bare RuAl(110), C atom (bonded to 2 C and N) of intact adsorbed aniline, coverage 1.00 per nm² by r2SCAN ΔSCF on r2SCAN+rVV10 geometries (remark: its lab check passed, but had no case like this) => core-level C 1s binding energy (from the Fermi level, calibrated to one measured line) 285.33 eV
a Si dangling bond (backed by three O) with added O near the interface of SiO2 on the polar faces of 4H-SiC, 4.6 Å into the amorphous SiO2 from interface 1, the Si face, (0001), of 4H-SiC against SiO2 by r²SCAN (remark: one site in one model; the site was built around H, so may be tight; a lower structure may be missing; not checked against measurements) => binding energy (positive if bound) relative to a free O atom (charge 0 before and after) 5.20 eV, binding energy (positive if bound) relative to a free O atom (Fermi level at the VBM of 4H-SiC) 3.70 eV
the reaction Co(tmeda)Cl* + Al(CH3)3Cl* → Co(tmeda)(CH3)Cl* + Al(CH3)2Cl* on Al/Co-terminated CoAl(110), tmeda: tetramethylethylenediamine by harmonic transition-state theory on RPBE//rev-vdW-DF2 (remark: a lower minimum lies just before the saddle; only an estimate, as no saddle converged) => log10 of the forward rate constant in s⁻¹ (200 °C, per site at unit coverages) -2.1, log10 of the forward rate constant in s⁻¹ (300 °C, per site at unit coverages) 0.2, log10 of the forward rate constant in s⁻¹ (400 °C, per site at unit coverages) 1.7
clean Ru(0001), reaction [C4H10O3P]H* + HfCl4 → [C4H10O3P]HfCl3* + HCl at a full inhibitor layer of butylphosphonic acid (bound by BuPO3H2 → PC4H10O3* + ½ H2; 5.7 per nm²), 1.57 nm² supercell by r2SCAN+rVV10 (remark: an unconfirmed saddle; the reference layer relaxed to a lower form) => Bader charge of the reacting H atom at the transition state 0.61 e, Bader charge of the reacting Hf atom at the transition state 2.40 e, Bader charge of the reacting Cl atom at the transition state -0.62 e
the gas-phase dissociation HfCl3(OCH2CF3) → HfCl2(OCH2CF3) + Cl by ωB97M-V//ωB97X-D3(BJ) (remark: not checked against measurements) => bond dissociation energy at 0 K 5.28 eV
ZrSi (zirconium monosilicide) [Cmcm, orthorhombic], V_ZrV_Si by PBEsol + transition-state theory with r2SCAN vibrations (remark: the same calculation in r2SCAN missed its lab check on diffusion in compounds) => log10 of the defect's own diffusion coefficient in cm²/s at 300 °C (along a) -18.0
am-InGaZnO4, In atom (bonded to 5 O; 2.81 Å from the defect) at an O vacancy holding one H (charge -1; as H on metal; the missing O was bonded to 3 In and 1 Zn; nearest metals In at 2.1 Å, Zn at 2.3 Å, In at 2.5 Å, In at 2.8 Å and Ga at 3.0 Å) by r²SCAN (remark: not checked against measurements; a learned potential made the glass; it may ionize in a larger cell; metals trap two of the electrons, and in HSE06 such forms are almost never as stable as charge +1; includes a lasting rearrangement of the glass; without the cell's charged background, about 0.2 eV higher per unit of positive charge; with the core hole its sign may differ) => initial-state In 1s binding-energy shift (relative to its element's mean in the defect-free film) 0.48 eV, initial-state In 1s binding-energy shift (relative to the same atom without the defect) 0.20 eV
MgO (magnesium oxide), point defect P_O, charge 0, spin 1/2, about D3d symmetry, nucleus: O with 6 Mg at 2.09 to 2.18 Å, 3.01 Å from the atom with the most spin, mean of 6 alike by r2SCAN on HSE06 geometries => quadrupole coupling eQVzz/h of ¹⁷O -0.50 MHz, net spin on the atom (in its Voronoi cell) 0.044 electrons
Cu (copper) [Fm-3m, cubic], lithium diffusing by the vacancy mechanism, replacing copper, with a copper-site vacancy as its partner by r²SCAN (remark: this method missed its lab check on differences between solutes) => activation energy of diffusion with equilibrium vacancies 1.89 eV, activation energy of diffusion at a fixed vacancy concentration 0.73 eV
(100)-oriented Si0.5Ge0.5 with a bare surface (tilted dimers, p(2×2) superstructure), surface Ge atom (bonded to 3 Si; level with the surface's top heavy atom) by r2SCAN on r2SCAN+rVV10 geometries (remark: one random arrangement of the alloy) => Bader charge of Ge (ground state) -0.05 e, Bader charge of Ge (with the core hole, counting its charge) -0.41 e
rutile TiO2 with 1 Hf for Ti in 8 formula units, (110) film clamped to the lattice of MoO2, space group Cm, the ideal rutile cell's axes a ≤ b, single domain at 0 K and fixed strain by LDA (remark: the same calculation in r2SCAN+rVV10 missed its lab check; for one orientation of the dopants; the cell is polar, so this may be a frozen ferroelectric's response; undoped rutile TiO2 comes out much too soft) => permittivity between fields of ±1 MV/cm (normal to the film) 66.0, polarization induced by 1 MV/cm (normal to the film) 5.76 μC/cm², energy density stored at 1 MV/cm (normal to the film) 2.84 J/cm³
HBr on an otherwise clean Mo(110) surface, coverage 0.89 per nm², reacted: split into Br (on Mo) and H (on Mo), 1 Br-H bond opened by r2SCAN+rVV10 (remark: this method missed its lab check; other products may be lower) => reactive adsorption energy from the gas (negative if exothermic) -3.37 eV
monoclinic HfO2 [P21/c], S on O's site, on the 4e site with 3 Hf + 1 O neighbours at a mean 2.19 Å by r²SCAN => distance from the S atom to its nearest neighbour, O (charge +6) 1.51 Å, displacement of the S atom from the lattice site (charge +6) 1.34 Å, distance from the S atom to its nearest neighbour, O (charge +4) 1.65 Å, displacement of the S atom from the lattice site (charge +4) 1.93 Å, distance from the S atom to its nearest neighbour, O (charge +2) 1.73 Å, displacement of the S atom from the lattice site (charge +2) 1.34 Å
HfZrO4 [P-1], interstitial W, an ordered alloy by r2SCAN with HSE06 band edges (remark: a lower state may be missing; a further charge may be stable) => highest stable charge 6 e, lowest stable charge 0.00 e
TiSi2 [Cmcm], interstitial H by PBEsol + defect scattering theory (remark: not checked against measurements) => residual resistivity in the dilute limit (averaged over directions) 3.30 μΩ cm per at.%
GaN capped with SiO2 on its polar surfaces, Ga atom (bonded to 1 H at 1.54 Å and 3 O at 1.87 to 1.92 Å; bonded to the added H; 2.2 Å into the amorphous SiO2 from the interface at the N face (000-1) of GaN) at interstitial H (charge -1; 3.7 Å into the amorphous SiO2 from the interface at the N face (000-1) of GaN) in a stack by PBEsol ΔSCF on HSE06 geometries (remark: atoms' shifts narrowly missed their lab check; one small model of the interface; includes this model's interface dipole; not converged with the cell's size) => core-level Ga 2p binding-energy shift (relative to the mean line inside the GaN without the defect) -0.60 eV, initial-state part of the Ga 2p shift (relative to the mean line inside the GaN without the defect) -1.58 eV
OH-terminated amorphous SiO2 (4.1 OH nm⁻²), C atom (in C12H34N4Zr; bonded to 3 H and C; 1.3 Å above the adsorbate-free surface's top heavy atom; one of 3 alike) of reacted Zr(NEtMe)4 (turned into C12H34N4Zr (with H2 from the slab, on O)), adsorption density 0.69 nm⁻² by r2SCAN on r2SCAN+rVV10 geometries (remark: one small patch, and a learned potential made the glass; the surface is metastable, as it has a lower form; other products may be lower) => Bader charge of C (ground state) 0.02 e, Bader charge of C (with the core hole, counting its charge) -1.10 e, adsorbate's gain of Bader electrons with the core hole (which overstates the charge transfer) 0.05, range of the initial-state C 1s shifts over the like atoms (highest less lowest) 0.22 eV
the aqueous cleavage of the Si-N bond of Si(CH3)2(NH2)-NHSiH3 (a cluster model of SiCN) by H3PO4, 3 further explicit waters, etchant at 1 mol/L, associative path by r2SCAN-D4/SMD//B3LYP-D4 (remark: this method missed its lab check) => Gibbs energy of the product complex relative to the separated reactants (25 °C) -53.5 kJ/mol
W(100) with one W atom 3.1 Å below the surface replaced by Ni by r2SCAN+rVV10 on rescaled rev-vdW-DF2 geometries (remark: the same calculation in rev-vdW-DF2 missed its lab check on pure metals) => substitution energy (Ni taken from ferromagnetic solid Ni, W returned to solid W) 1.47 eV, segregation energy (from the like site 4.6 Å deep, negative if this site is favored) 0.13 eV
O vacancy occupied by a single H atom in amorphous In-Ga-Zn-O (In:Ga:Zn = 1:3:6), averaged over sites by HSE (remark: a learned potential made the glass; not checked against measurements) => reaction energy per H of filling the vacancy from H2 gas (negative if favourable) (charge 0 when empty and +1 when filled, Fermi level at the conduction band minimum) -0.29 eV, reaction energy per H of filling the vacancy from H2 gas (negative if favourable) (charge +2 when empty and +1 when filled, Fermi level at the conduction band minimum) -0.67 eV
gaseous CoI, name: cobalt monoiodide by CCSD(T)//ωB97X-D3(BJ) (remark: not checked against measurements) => vertical ionization energy 8.26 eV, adiabatic ionization energy 8.26 eV
GaN (gallium nitride), point defect V_Ga, total spin moment of 2 μB in the -1 charge state and 1 μB in the -2 charge state by HISS (remark: from an extrapolated curve; such barriers missed their lab check, and real ones can be far lower) => classical capture barrier from the configuration-coordinate curves (electron capture at charge -1) 0.40 eV, classical capture barrier from the configuration-coordinate curves (hole capture at charge -2) 1.03 eV
a regular Hf-O bond near the interface of amorphous HfO2 on amorphous InGa3Zn2O8, 3.0 Å into the amorphous HfO2 from interface 1, total charge 0, reaction: Hf-O + H2O → Hf-OH + H-O by HSE (remark: one path at one site in one model; an end point may not be fully relaxed; may include a change elsewhere in the stack; the products have a lower arrangement; not checked against measurements) => energy of the final state relative to the neutral site alone and H2O in the gas 0.63 eV
ZrO2:Be (Pca2₁, 9.38% cation-site substitution, 4.69% of O sites vacant for charge balance), σ = 0, Zr29Be3O61 SQS (one configuration), monodomain, direction 1 = longest axis, direction 3 = +P defined from the fluorite structure by r²SCAN (remark: not checked against measurements; a more distorted form of the stress-free polar phase is lower) => piezoelectric constant d33 0.7 pm/V, piezoelectric constant d31 -0.6 pm/V, piezoelectric constant d32 -1.3 pm/V, piezoelectric constant d15 0.9 pm/V, piezoelectric constant d24 9.3 pm/V, piezoelectric constant d33,f of a clamped film (along c) 0.04 pm/V